Calculated properties

Within DFT-r2SCAN, monoclinic Gd₁₆Cu₁₅BO₄₈ in C2/m (remark: the magnetic order is undecided) is found to have a magnetic moment of 0.7 μB per atom.

trigonal Ca₃Zr₄O₄ (calcium zirconium oxide) in P-3m1 was studied in DFT-r2SCAN, where its magnetic moment equals 0.0 μB per atom.

Within r2SCANh, triclinic Mg₂₃PtN₁₆ (magnesium platinum nitride) in P1 is found to have a magnetic moment of 0.0 μB per atom.

La2SnO2S3 in Pnma was studied in r2SCAN+rVV10, where its magnetic moment equals 0.0 μB per atom.

Within DFT-r2SCAN, rhombohedral Hf₄OsIrPd₂Sn₂AsTe in R3m is found to have a magnetic moment of 0.0 μB per atom.

orthorhombic Cs₂Pb₂O₃ (cesium lead oxide) in Cmcm was studied in DFT-HSE06, where its magnetic moment equals 0.0 μB per atom.

Within DFT-r2SCAN, Sr2AgReO6 in P21/c is found to have a magnetic moment of 0.0 μB per atom.

KTi8Al2Bi2N3 in P4/mmm was studied in DFT-r2SCAN (remark: the magnetic order is undecided), where its magnetic moment equals 0.1 μB per atom.